DFT (r2SCAN) gives La2ScAg3Sn4 (P-4m2, No. 115) a small-sphere absorption in water over the 400–700 nm range of 15 μm²/μm³ and a small-sphere absorption in water over the 700–1350 nm range of 5.4 μm²/μm³.